{"compound": "PtSn2VS8", "system": "two-dimensional (2D) nanosheet, in-plane strain: +0.8%, biaxial", "method": "PET-OMat-S (machine-learned potential)", "elastic strain energy [meV atom⁻¹]": 1.230, "average in-plane stress σ2D (+ tensile, − compressive) [N/m]": 0.646}
{"compound": "Ni3Co", "space_group": "I4/mmm", "system": "ε_[001] = +1%, uniaxial", "method": "MACE-MPA-0 (machine-learned potential)", "elastic strain energy [meV atom⁻¹]": 0.679, "uniaxial stress (tension positive) [GPa]": 2.006}
{"compound": "Ge3Si", "space_group": "P3m1", "system": "+3.6% uniaxial strain along [11-20]", "method": "GFN1-xTB (tight binding)", "elastic strain energy [meV atom⁻¹]": 8.126, "uniaxial stress (tension positive) [GPa]": 2.965}
{"compound": "anatase TiO2", "space_group": "I41/amd", "system": "+2% biaxial strain parallel to (001)", "method": "LDA", "elastic strain energy [meV atom⁻¹]": 8.228, "average in-plane normal stress (+ tensile, − compressive) [GPa]": 6.264}
{"compound": "V2O5", "space_group": "P-1", "system": "(100)-plane biaxial strain: +3%, cell clamped out of plane", "method": "PET-MAD-S 1.6+D3(BJ) (machine-learned potential)", "elastic strain energy [meV atom⁻¹]": 21.27, "average in-plane normal stress (+ tensile, − compressive) [GPa]": 8.418}
{"compound": "MoReW2O8", "system": "two-dimensional (2D) nanosheet, in-plane strain: +1.5%, biaxial", "method": "PBEsol", "remark": "doubtful", "elastic strain energy [meV atom⁻¹]": 8.761}
{"compound": "Bi2Sb2Se3Te3", "space_group": "R3m", "system": "ε_[1-100] = -2%, uniaxial", "method": "SevenNet-l3i5+D3(BJ) (machine-learned potential)", "elastic strain energy [meV atom⁻¹]": 1.360, "uniaxial stress (tension positive) [GPa]": -0.721}
{"compound": "cubic perovskite HgCsF3", "system": "-1.2% biaxial strain parallel to (001)", "method": "PBEsol", "elastic strain energy [meV atom⁻¹]": 2.338, "average in-plane normal stress (+ tensile, − compressive) [GPa]": -1.359}
{"compound": "GaInS2", "space_group": "P-6m2", "system": "ε_[0001] = -3.6%, uniaxial", "method": "PBE+D3(BJ)", "elastic strain energy [meV atom⁻¹]": 4.333, "uniaxial stress (tension positive) [GPa]": -1.614}
{"compound": "half-Heusler CoTiSb", "space_group": "F-43m", "system": "ε_[110] = +1.2%, uniaxial", "method": "PET-MAD-S 1.6+D3(BJ) (machine-learned potential)", "elastic strain energy [meV atom⁻¹]": 1.474, "uniaxial stress (tension positive) [GPa]": 2.404}
{"compound": "GaIn3P4", "space_group": "R3m", "system": "ε_[0001] = -1.5%, uniaxial", "method": "GFN1-xTB (tight binding)", "elastic strain energy [meV atom⁻¹]": 1.770, "uniaxial stress (tension positive) [GPa]": -1.487}
{"compound": "La4Y2O9", "space_group": "C2/m", "system": "+0.8% biaxial strain in the (001) plane", "method": "LDA", "elastic strain energy [meV atom⁻¹]": 0.708, "average in-plane normal stress (+ tensile, − compressive) [GPa]": 0.944}